Computed values

- monolayer NbOBr$_{2}$ in the NbOI$_{2}$ structure, biaxial strain of -4%, optimized from a polar starting geometry: r²SCAN+rVV10 (remark: not checked against measurements; it has no polar well) lattice constant along the metal-oxygen chain axis 3.714 Å, lattice constant along the halogen-bridged axis 6.719 Å, thickness between the outermost atomic planes 4.25 Å, metal dimerization (long minus short metal-metal distance across the halogen bridges) 0.870 Å, 2D stress along the metal-oxygen chain axis (positive if tensile) -7.35 N/m, 2D stress along the halogen-bridged axis (positive if tensile) -3.23 N/m
- an NbOI2-type monolayer of NbOI2, at -2% strain along the metal-oxygen chain axis with the other axis held, relaxed from a polar start: r²SCAN+rVV10 (remark: not checked against measurements; it has no polar well) lattice constant along the metal-oxygen chain axis 3.816 Å, lattice constant along the halogen-bridged axis 7.511 Å, thickness between the outermost atomic planes 4.60 Å, metal dimerization (long minus short metal-metal distance across the halogen bridges) 1.284 Å, 2D stress along the metal-oxygen chain axis (positive if tensile) -3.44 N/m, 2D stress along the halogen-bridged axis (positive if tensile) -0.08 N/m